First-principles data

Formula & Space group & Case & Functional & Result \\
\hline
SbP4TaO10 & Pc & - & MACE-MPA-0 (machine-learned potential) & softest optical mode frequency at q = 0 (negative if unstable) 41.06 1/cm \\
Sn & Pm-3m & started as R-3m & GFN1-xTB (tight binding) & E − E(Pm$\bar{3}$m) -16.76 meV/atom \\